First-principles data

According to r²SCAN molecular dynamics, one impact of a neutral 15 eV Ar atom on F-terminated Si(100)-(2×1) (one F per dimer atom) (incident along the normal, on a line that passes 1.31 Å from Si 2.5 Å below the top and 0.63 Å from Si 3.9 Å below the top, slab at 0 K, depths below the host's highest atom, negative above it) (remark: one trajectory, not a mean) has a depth of the impinging particle after 265.6 fs of simulation time of -3.28 Å.
According to r²SCAN molecular dynamics, one impact of a neutral 8 eV He atom on adsorbate-free W(100) (perpendicular impact on a slab at 0 K, lateral offsets of 1.19 Å from an uppermost W and 1.11 Å from W lying 1.5 Å below the top, depth positive below the highest host atom) (remark: one trajectory, not a mean) has a depth of the impinging particle after 0.7 fs of simulation time of -3.27 Å, a depth of the impinging particle after 4 fs of simulation time of -2.62 Å, a depth of the impinging particle after 7.3 fs of simulation time of -1.97 Å, a depth of the impinging particle after 10.8 fs of simulation time of -1.32 Å, a depth of the impinging particle after 14.7 fs of simulation time of -0.70 Å and a depth of the impinging particle after 19.4 fs of simulation time of -0.26 Å.
At the r²SCAN molecular dynamics level, one impact of a neutral 6.8 eV Xe atom on adsorbate-free Pt(111) (θ_i = 45° from the normal, impact parameters b_1 = 1.63 Å and b_2 = 1.95 Å (both top-layer Pt), T_s = 0 K, depth = 0 at the topmost host atom, negative above) (remark: one trajectory, not a mean) shows a depth of the impinging particle after 1.3 fs of simulation time of -4.42 Å, a depth of the impinging particle after 24 fs of simulation time of -3.90 Å, a depth of the impinging particle after 44.4 fs of simulation time of -3.44 Å, a depth of the impinging particle after 64.8 fs of simulation time of -2.98 Å, a depth of the impinging particle after 85.5 fs of simulation time of -2.52 Å and a depth of the impinging particle after 107.2 fs of simulation time of -2.09 Å.